Simulation summary

According to HSE06 hybrid DFT, AlNaK₂H₆ (Fm3̄m) has a computed electronic band gap of 3.49 eV.

At the r2SCAN+rVV10 level, IrTh₃O₄H₅ (P4/mbm) shows an average volume per atom of 11.3 A^3/atom.

At the r2SCAN+U level, Fe₃AcSrO₇ (P2₁) shows a ρ of 5.42 g/cm^3 and an E_hull (compound itself excluded from the hull) of 31 meV atom⁻¹.

According to r2SCAN meta-GGA, Cu₅LaSi (P3) (spin polarization neglected) has an average volume per atom of 16.2 A^3/atom.

At the r2SCAN meta-GGA level, Mn₂TiC₂ (P3̄m1) shows a largest local moment of 1.96 Bohr magnetons, a saturation magnetization of 0.91 T, a magnitude of the spin polarisation of the Fermi-level density of states of 55 % and a ferromagnetic stabilization energy relative to the lowest competing magnetic order of 8 meV per magnetic atom.

At the r2SCAN+rVV10 level, V₂TiS₇ (P1̄) shows a heat of formation of -1.07 eV atom⁻¹.

According to B3LYP, Ti₂Tb₂O₇ (C2/m) has an average volume per atom of 15.2 A^3/atom.

According to r2SCAN+U, MnReF6 (R-3) has a magnetic moment per atom of 0.25 μ_B/atom.

According to r2SCAN meta-GGA, a (210)-oriented MoN₉ surface (I4/m) has an E_vac − EF of 4.15 eV.

At the r2SCAN+U level, NiBaO₂ (Cmcm) shows a heat of formation of -2.01 eV atom⁻¹.

At the r2SCAN+rVV10 level, BiMoSbSe5 (P1) shows a computed minimum vertical gap between the valence and conduction bands of 0.74 eV.

According to r2SCAN meta-GGA, ZrY₄Si (Pbcm) has an average volume per atom of 28.4 A^3/atom.

At the r2SCAN meta-GGA level, Sr3GeO4 (Pa-3) shows a computed minimum vertical gap between the valence and conduction bands of 2.36 eV.

At the r2SCAN meta-GGA level, MoWBeZnN₄ (P3m1) shows a G of 143 GPa and an E-modulus of 366 GPa.

At the r2SCAN meta-GGA level, AgNiCa₂ (C2/m) shows an average volume per atom of 25.6 A^3/atom.

According to r2SCAN meta-GGA, Cu₂Ni₆Co₂H₅ (R3̄m) has a heat of formation of 0.03 eV atom⁻¹.

According to HSEsol, HgRbF₂ (P1̄) has an average volume per atom of 21.8 A^3/atom.

At the r2SCAN meta-GGA level, LuMgFe4Si4 (P4/mmm) shows an average volume per atom of 14.6 A^3/atom.

At the r2SCAN meta-GGA level, Nb₂La₄Ba₂O₁₃ (P1̄) shows a heat of formation of -3.42 eV atom⁻¹.

According to r2SCAN meta-GGA, Cu₂PtTi (Pnma) has a ρ of 11.40 g/cm^3, an E_hull (compound itself excluded from the hull) of 11 meV atom⁻¹, a crystal binding energy relative to isolated atoms of 5.04 eV atom⁻¹ and a density of states at the Fermi level of 0.47 per eV per atom.

When Ga2O3 (R-3c) is measured, the density is 6.44 g/cm³ (α, X-ray density). When Ga2O3 (C2/m) is measured, the cohesive energy is 4.94 eV per atom (heats of formation). At the r2SCAN+rVV10 level, α-Ga₂O₃ (R3̄c) shows a ρ of 6.50 g/cm^3 and a crystal binding energy relative to isolated atoms of 5.06 eV atom⁻¹.

At the r2SCAN+U+rVV10 level, Cr₂AuSbO₄ (P3) shows a largest local moment of 2.40 Bohr magnetons, a saturation magnetization of 0.00 T, a magnitude of the spin polarisation of the Fermi-level density of states of 1 % and a ferromagnetic stabilization energy relative to the lowest competing magnetic order of -68 meV per magnetic atom.

According to r2SCAN+U+rVV10, NbMnP₂O₆ (P1̄) (remark: the magnetic order is undecided) has a magnetic moment per atom of 0.00 μ_B/atom.

According to r2SCAN+rVV10, NiSe4 (P2/m) has a computed electronic band gap of 0.00 eV.

According to r2SCAN meta-GGA, Rh₄O₃ (R32) has a heat of formation of -0.56 eV atom⁻¹.

According to r2SCAN meta-GGA, a (001)-oriented CoMnB surface (Pnma) has a surface energy γ of 2.59 J m-2.

At the r2SCAN meta-GGA level, a (001)-oriented Tc₂Re₂Al₆La₆Sr₉O₃₅ surface (C2/m) shows a VBM depth below vacuum of 3.39 eV.

At the r2SCAN meta-GGA level, Ni₂MnVSb₂ (F4̄3m) shows an average volume per atom of 16.9 A^3/atom.

According to r2SCAN meta-GGA, LiCa3OsO6 (R-3c) has a G of 62 GPa and an E-modulus of 157 GPa.

At the r2SCAN meta-GGA level, Ga₃AgY₄ (Imma) shows a ρ of 5.78 g/cm^3, an E_hull (compound itself excluded from the hull) of 15 meV atom⁻¹, a crystal binding energy relative to isolated atoms of 4.12 eV atom⁻¹ and a density of states at the Fermi level of 0.66 per eV per atom.

At the QSGW level, K₂CsAs (Fm3̄m) shows a computed electronic band gap of 2.37 eV.

At the r2SCAN+rVV10 level, BiNbSb2Te6 (P1) (remark: the magnetic order is undecided) shows a magnetic moment per atom of 0.06 μ_B/atom.